First-principles data

* CsBi2Br7 (P-1, No. 2): r2SCAN+rVV10 enthalpy of formation -1.10 eV atom⁻¹